Computed values

Formula & Theory & Remark & Result \\
\hline
a-Al₀.₆₂Si₀.₃₈O₁.₄N₀.₁₉ & r2SCAN with HSE06's shift & a learned potential made the glass & theoretical Tauc-plot optical bandgap 5.787 eV; index of refraction at 633 nm 1.649 \\
amorphous Al62Ba38 oxynitride with 35% N & r2SCAN with HSE06's shift & a learned potential made the glass & theoretical Tauc-plot optical bandgap 3.591 eV; index of refraction at 633 nm 1.920 \\
amorphous La₂O₃-doped Nb₂O₅ (7 mol% La₂O₃) & r2SCAN with HSE06's shift & a learned potential made the glass & theoretical Tauc-plot optical bandgap 4.158 eV \\
a-TiO₂-HfO₂ (27 mol% HfO₂, balance TiO₂) & r2SCAN with HSE06's shift & a learned potential made the glass & theoretical Tauc-plot optical bandgap 4.109 eV; index of refraction at 633 nm 2.302 \\
a-ZrO₂-TiO₂ (30 mol% TiO₂, balance ZrO₂) & r2SCAN with HSE06's shift & a learned potential made the glass & theoretical Tauc-plot optical bandgap 4.361 eV; index of refraction at 633 nm 2.269 \\
a-Si₀.₆₂Al₀.₃₈O₁.₁₆N₀.₄₃ & r2SCAN with HSE06's shift & a learned potential made the glass & theoretical Tauc-plot optical bandgap 5.617 eV; index of refraction at 633 nm 1.704 \\
a-Sb₄₅Ge₂₅Te₁₆Se₁₄ & r2SCAN with HSE06's shift & a learned potential made the glass; this method failed a lab check: Tauc gap, between like materials & theoretical Tauc-plot optical bandgap 0.351 eV \\
a-Al₂O₃-P₂O₅-SiO₂-TiO₂ (molar ratio 31.8:19.7:34.8:13.6) & r2SCAN with HSE06's shift & a learned potential made the glass & theoretical Tauc-plot optical bandgap 4.657 eV; index of refraction at 633 nm 1.566 \\
amorphous Ta75Al14Zr11 oxide & r2SCAN with HSE06's shift & a learned potential made the glass & theoretical Tauc-plot optical bandgap 4.806 eV; index of refraction at 633 nm 2.025 \\
a-Al₂O₃-HfO₂-TiO₂ (molar ratio 43.9:47.5:8.6) & r2SCAN with HSE06's shift & a learned potential made the glass & theoretical Tauc-plot optical bandgap 4.230 eV; index of refraction at 633 nm 1.883 \\
a-SiO₂-SrO-B₂O₃ (molar ratio 64.1:25.4:10.5) & r2SCAN with HSE06's shift & a learned potential made the glass & theoretical Tauc-plot optical bandgap 6.586 eV; index of refraction at 633 nm 1.548 \\
a-Al₂O₃-SiO₂-MgO (molar ratio 47.1:42.6:10.3) & r2SCAN with HSE06's shift & a learned potential made the glass & theoretical Tauc-plot optical bandgap 5.740 eV; index of refraction at 633 nm 1.622 \\